{"compound": "amorphous InGaZnO4", "system": "O atom (bonded to 1 Ga and 3 Zn; 3.99 Å from the defect) at an O vacancy holding two H (charge 0; as two H on metals; the missing O was bonded to 3 In and 1 Zn; nearest metals In at 1.8 Å, Zn at 2.0 Å, In at 2.2 Å, In at 2.6 Å and Ga at 3.5 Å)", "method": "HSE06 on r2SCAN geometries", "remark": "such values missed their lab check; a learned potential made the glass; includes a lasting rearrangement of the glass", "C_Q (e²qQ/h) of ¹⁷O [MHz]": -3.67}